a free-standing (100) film of 6 cation layers cut from monoclinic (P21/c) HfO2, with 1 × (3 O replaced by 2 N) on each face per 27 Å² cell; r²SCAN+rVV10 (remark: not checked against measurements); bulk-referenced out-of-plane strain between cation planes 1 and 2 (labeled from the surface, two-face average) -8.5 %; bulk-referenced out-of-plane strain between cation planes 2 and 3 (labeled from the surface, two-face average) 0.3 %; bulk-referenced out-of-plane strain between cation planes 3 and 4 (labeled from the surface, two-face average) -0.2 %